orthorhombic Y2TiO5, titanium antisite on the yttrium site, site 4c at 0.14 0.25 0.56, in the growth that favours it most / r²SCAN with HSE06 band edges / formation energy with Fermi level in mid gap: 0.31 eV
monoclinic CuAlTeSe (Cc, No. 9), substitutional nitrogen on the selenium site, in the growth that favours it most / r²SCAN with HSE06 band edges / formation energy with Fermi level in mid gap: 1.97 eV
InAl3As4 (P-43m), Al vacancy, in the growth that favours it most / r²SCAN with HSE06 band edges / formation energy with Fermi level in mid gap: 2.56 eV
SrCaTi2O6 (Pmc21), Ti vacancy, in the growth that favours it most / r²SCAN with HSE06 band edges / formation energy with Fermi level in mid gap: 3.28 eV
cubic Cd3BeS4 (P-43m, No. 215), substitutional fluorine on the sulfur site, in the growth that favours it most / r²SCAN with HSE06 band edges / formation energy with Fermi level in mid gap: 1.18 eV
rhombohedral MgSn(BO3)2 (R-3, No. 148), magnesium antisite on the tin site, in the growth that favours it most / r²SCAN with HSE06 band edges (remark: further charges may be stable) / formation energy with Fermi level in mid gap: 1.58 eV
tetragonal DyBi2O4I (P4/mmm, No. 123), substitutional fluorine on the oxygen site, in the growth that favours it most / r²SCAN with HSE06 band edges / formation energy with Fermi level in mid gap: -0.18 eV
orthorhombic Sr2ZnPdO5 (Cmc21, No. 36), strontium vacancy, site 4a at 0 0.1 0, in equilibrium with the phases into which the crystal would decompose / r²SCAN with HSE06 band edges (remark: further charges may be stable) / formation energy with Fermi level in mid gap: 2.36 eV
triclinic CuTiPSe5 (P-1, No. 2), native selenium interstitial, in the growth that favours it most / r²SCAN+rVV10 with HSE06 band edges / formation energy with Fermi level in mid gap: 1.35 eV
orthorhombic Te2SO7 (Pmn21, No. 31), substitutional antimony on the tellurium site, in the growth that favours it most / r²SCAN+rVV10 with HSE06 band edges / formation energy with Fermi level in mid gap: -0.04 eV
rhombohedral indium gallium zinc oxide (ZnInGaO4) (R3m, No. 160), substitutional calcium on the indium site, in the growth that favours it most / r²SCAN with HSE06 band edges (remark: further charges may be stable) / formation energy with Fermi level in mid gap: 1.19 eV
rhombohedral silver tantalate (AgTaO3) (R-3c, No. 167), substitutional strontium on the silver site, in equilibrium with the phases into which the crystal would decompose / r²SCAN with HSE06 band edges (remark: further charges may be stable) / formation energy with Fermi level in mid gap: 0.59 eV
Ag2In2Te3S (C2), In vacancy, in the growth that favours it most / r²SCAN+rVV10 with HSE06 band edges (remark: further charges may be stable) / formation energy with Fermi level in mid gap: 1.63 eV
tetragonal barium trisulfide (BaS3) (P-421m, No. 113), hydrogen interstitial, in the growth that favours it most / r²SCAN+rVV10 with HSE06 band edges / formation energy with Fermi level in mid gap: 1.40 eV
quartz-type gallium orthoarsenate, substitutional chromium on the gallium site, in the growth that favours it most / r²SCAN with HSE06 band edges / formation energy with Fermi level in mid gap: 0.90 eV
LiCa7Ge3H3 (Pnma), N on Ge's site, site 4c at 0.39 0.25 0.42, in the growth that favours it most / r²SCAN with HSE06 band edges / formation energy with Fermi level in mid gap: 1.10 eV